| compound | space group | theory | energy of mixing from Cu2HgSnS2Se2 and Ag2HgSnS2Se2 in the P1 structure [meV/atom] |
|---|---|---|---|
| Cu3AgHg2Sn2S4Se4 | P1 | DFT (PBEsol) | 6.100 |